When an O atom (bonded to 2 Ga and 2 Zn; 3.01 Å from the defect) at interstitial H (charge +1; as a hydroxyl; nearest metals Zn at 2.4 Å, Ga at 2.6 Å, Ga at 2.6 Å, Zn at 2.8 Å and Zn at 2.8 Å) in non-crystalline Ga-Zn oxide of metal composition Ga:Zn = 5:1 is calculated with DFT (r2SCAN) (remark: such values missed their lab check; a learned potential made the glass), the NQCC C_Q for ¹⁷O is -2.60 MHz and the quadrupolar asymmetry parameter η_Q is 0.32.
We ran transition-state theory on optB88-vdW//r²SCAN+rVV10 (no better than guessing on published processes) on the initial uptake of GaCl3 after the inhibitor aniline (100 Pa; a layer with a one-molecule gap in each cell wherever it stays) on clean molybdenum (110) versus OH-terminated amorphous SiO2 (4.1 OH/nm²) (precursor supplied at 10 Pa) (remark: r2SCAN+rVV10 missed its lab check on sticking probabilities; first steps on ideal surfaces, not a film's selectivity; one patch of a glass that a learned potential made; the slab has a lower form; this approach missed its lab check on selectivity; uptake on Mo(110) may be too high) and found that its decadic logarithm of the uptake rate ratio r(Mo(110))/r(SiO2) at 150 °C is 0.2, its decadic logarithm of the uptake rate ratio r(Mo(110))/r(SiO2) at 250 °C is 0.6 and its decadic logarithm of the uptake rate ratio r(Mo(110))/r(SiO2) at 350 °C is 1.2.
When the reaction TiCl4 → TiCl3* + Cl* at a full inhibitor layer of acetic acid (bound by AcOH → C2H3O2* + ½ H2; 7.6 per nm²) on clean (0001) surface of ruthenium (simulation cell cross-section 1.57 nm²) is calculated with r²SCAN+rVV10 (remark: the inhibitors move aside, over an unknown barrier), the d_TS(Ti–Cl), reacting atoms is 2.91 Å and the d_TS(Cl–Ru), reacting atoms is 2.62 Å.
When the reaction F(g) → F(surface) on initially clean GaN(10-10) after adsorption of 6.1 F atoms per nm² (0.99 nm^2 surface supercell) is calculated with RPBE//r²SCAN+rVV10 (remark: not checked against measurements; a rebuilt layer, which a real surface needn't reach), the mean differential reaction energy over the range from zero to this coverage is -3.89 eV.
We ran PBE0-D3(BJ)/SMD//B3LYP-D4 with no outer waters and a literature proton hydration energy on the aqueous deprotonation step [TaF(OH)5]⁻ → [TaOF(OH)4]²⁻ + H⁺ (remark: the same calculation in ωB97M-V/SMD missed its lab check; the method's mean absolute error on like measurements is 4.1 log units) and found that its acidity constant pK_a at 25 °C is 14.1.
We ran r²SCAN+rVV10 on initially bare (110)-oriented rutile TiO2 after replacement of 2.6 × 10¹⁴ O atoms/cm² with 2 Cl per atom removed (1.15 nm^2 surface supercell) (remark: a rebuilt layer, which a real surface needn't reach; sensitive to the slab's thickness) and found that its highest occupied state of the slab's upper half relative to the vacuum level is -8.24 eV and its lowest unoccupied eigenvalue of the upper half of the slab, aligned to the vacuum level is -6.00 eV.
When O vacancy in the vicinity of the a-SiO2/a-HfO2 interface (2.0 Å into the amorphous HfO2 from interface 1, total charge +2, reaction: H in the O vacancy + H on a nearby anion → the vacancy + H2) is calculated with hybrid DFT (HSE06) (remark: one path at one site in one model; may include a change elsewhere in the stack; not checked against measurements), the forward activation energy is 1.02 eV, the reverse activation energy is 0.13 eV and the total-energy change from initial to final state is 0.88 eV.
When a Ge3≡Ge• dangling bond near the GeO2/Ge(001) interface, model 2 (in the germanium, 0.0 Å away from interface 2) is calculated with TASK (remark: one site in one model; shallow levels aren't counted), the q for all E_F within the Ge band gap is -1 e.
When the manganese–xenon neutral-atom pair in isolation (lowest electronic state found, relative to the separated-atom limit) is calculated with scalar-relativistic Hartree-Fock (remark: not checked against measurements), the interaction energy at a separation of 1.3 Å is 58.41 eV, the interaction energy at a separation of 1.4 Å is 41.58 eV, the interaction energy at a separation of 1.5 Å is 29.58 eV, the interaction energy at a separation of 1.6 Å is 21.42 eV, the interaction energy at a separation of 1.8 Å is 11.83 eV and the interaction energy at a separation of 2 Å is 6.785 eV.
We ran DFT (r2SCAN) on an O atom (neighbours Ga at 1.86 Å (which has 3 O), In at 2.12 Å (6 O), In at 2.16 Å (6 O), In at 2.37 Å (6 O); 2.91 Å from the defect) at an O vacancy (charge +1; the missing O was bonded to 1 In, 1 Ga and 2 Zn; nearest metals Ga at 1.9 Å, Zn at 2.0 Å, Zn at 2.3 Å, In at 2.5 Å and Zn at 3.0 Å) in melt-quenched amorphous InGaZnO4 (quench rate 3 K/ps) (remark: a learned potential made the glass; this form is never the stable one in HSE06) and found that its s-orbital spin population in the atom's PAW sphere is 0.005 electrons and its p-orbital spin population in the atom's PAW sphere is 0.052 electrons.
We ran r²SCAN+rVV10 on the reaction Si-O + H2 → Si-H + H-O of one molecule with one Si-O bond in a-SiO2 (local geometry of one site selected for a low transition state: Si–O 1.65 Å, Si–O–Si 157°, 4 O nearest neighbours at the attacked Si, 2 Si at the leaving O) (remark: this method missed its lab check on reaction energies; a learned potential made the glass) and found that its ΔG_rxn (25 °C, each gas at 1 bar) is 0.83 eV, its ΔG_rxn (400 °C, each gas at 1 bar) is 1.32 eV and its ΔG_rxn (900 °C, each gas at 1 bar) is 1.96 eV.
We ran HISS on O interstitial in amorphous In-Ga-O (In:Ga = 1:2) (peroxo site, q = 0 geometry: d(O–Ga) = 1.95 Å, d(O–In) = 2.36 Å, d(O′–Ga) = 1.91 Å, d(O′–In) = 2.17 Å) (remark: a learned potential made the glass; not checked against measurements, and a related check on crystals missed; one site in one model; includes a lasting rearrangement of the glass) and found that its (0/2-) charge transition level below the CBM is 1.76 eV and its (0/2-) charge transition level above the VBM is 2.02 eV.
When Os at the Zr position in monoclinic zirconium dioxide (lowest-energy structure taken separately for each charge) is calculated with hybrid DFT (HSE06) (remark: the supercell may bias an open shell's anisotropy; not checked against measurements), the formation energy sensitivity to equibiaxial tensile strain in the (001) plane for the defect with charge 0, ∂E_form/∂ε is 99 meV/% and the slope of defect formation energy vs. axial tensile strain, uniaxial stress in the [100] direction, q = 0 is 10 meV/%.
We ran r²SCAN+rVV10 on a surface N atom (bonded to 5 Ti, and to Ta of the adsorbate; 0.1 Å above the adsorbate-free surface's top heavy atom) beside intact adsorbed TaCl5 on bare TiN (100) substrate (0.86 nm⁻² coverage) and found that its smallest bond length d(N–Ti) is 2.05 Å, its d_max(N–Ti) is 2.17 Å and its N–Ta bond length to the adsorbate is 2.14 Å.
When a freestanding (110)-oriented tetragonal HfO2 (P42/nmc) thin film with a thickness of 6 cation layers (Miller indices referred to a 3.6 × 3.6 × 5.2 Å cell, under -3% biaxial strain, clean surfaces) is calculated with r²SCAN on r²SCAN+rVV10 geometries (remark: not checked against measurements; it may have no barrier to the lower form; only metastable), the surface energy (mean of both faces, relative to the equally strained crystal) is 1.75 J m-2, the ΔE vs. unstrained bulk m-phase (P21/c) is 707.5 meV per cation and the magnitude of the vacuum-level offset between the two faces is 0.00 eV.
When the reactant complex (RC) of the protolysis Ga(C2H5)3(g) + HCOOH(g) → Ga(C2H5)2(HCOO)(g) + C2H6(g) (spin multiplicity 1) is calculated with ωB97X-D3(BJ), the H-C bond distance (bond that forms during the reaction) is 2.05 Å and the Mayer bond order of the H–C bond formed in the reaction is 0.08.